Computed values

## Cu₂InAlS₄ in I4̄2m, No. 121
r²SCAN results
remark: signs depend on the cell's orientation
r41 (electronic contribution): -0.49 pm/V
r63 (electronic contribution): -0.50 pm/V

## MgCdSe2 in P3m1
r2SCAN and r2SCAN+rVV10 results
remark: signs depend on the cell's orientation
r22 (electronic contribution): 1.11 pm/V
r33 (electronic contribution): 1.61 pm/V
r13 (electronic contribution): -0.63 pm/V
r51 (electronic contribution): -0.63 pm/V

## Al2GeS in I-42d
r²SCAN results
remark: signs depend on the cell's orientation
r63 (electronic contribution): 1.79 pm/V
r41 (electronic contribution): 1.69 pm/V

## AgSiBO₄ in I4̄, No. 82
r²SCAN results
remark: signs depend on the cell's orientation
r51 (electronic contribution): 0.12 pm/V
r13 (electronic contribution): 0.12 pm/V
r63 (electronic contribution): 0.26 pm/V
r41 (electronic contribution): 0.27 pm/V